compound, symmetry, case, theory, remark, result
ordered Na0.25Li0.75AuBr2, "R-3m, no. 166", -, r²SCANh, -, computed smallest direct gap 3.904 eV
Li3UO4, P2/c, -, PBEsol+U, doubtful: it includes the strain energy of another functional's geometry, energy relative to the I4/mmm order 55.41 meV/atom
ordered TiPdGe0.5Si0.5, "Pmc21, no. 26", -, HSEsol, -, volume 14.6 Å³/atom
TaPt2Pd, Pmmn, +0.8% biaxial strain in the (001) plane, DFT (r2SCAN), -, "density of states within about 0.2 eV of the Fermi level 0.416 states/eV per atom; energy relative to the unstrained cell 2.765 meV/atom; mean in-plane stress, positive in tension 3.470 GPa"
Ni1 Pt2 Si3 Ti3, "Imm2, no. 44", -, SevenNet-l3i5 (machine-learned potential), -, volume 16.1 Å³/atom
C7H9NO2S, P1, +1.5% biaxial strain in the (100) plane, r²SCAN+D3(BJ), -, longest distance from C to its first shell of neighbours 1.498 Å; strain normal to the (100) plane -1.418 %
Au5 Sr1 Zn1, "I-4m2, no. 119", at a pressure of 10 GPa, PET-MAD-S 1.6 (machine-learned potential), -, volume 18.1 Å³/atom
Co1 Ni9 Pt2, "P4/mmm, no. 123", -, MACE-MPA-0 (machine-learned potential), -, bulk modulus 219 GPa